{"formula": "Cs2CrF4", "sg": "I4/mmm, tetragonal", "xc": "HSEsol", "remark": "not the ground state", "volume [Å³/atom]": 19}
{"formula": "Pd4Ge", "sg": "P-1, triclinic", "xc": "r2SCAN", "energy of formation [eV/atom]": -0.3}